{"formula": "MnCoNi₂(110)", "sg": "Pmmm, #47", "case": "slab thickness = 3.9 Å", "xc": "MEAM (force field)", "remark": "not the ground state", "surface energy [J/m2]": 1.59}
{"formula": "La2Ru6Si3Ge", "sg": "P-6m2", "xc": "DFT (PBEsol)", "remark": "doubtful: the cell and its end members may not have kept one structure", "energy of mixing from LaRu3Ge2 and LaRu3Si2 in the P6/mmm structure [meV/atom]": 1.432}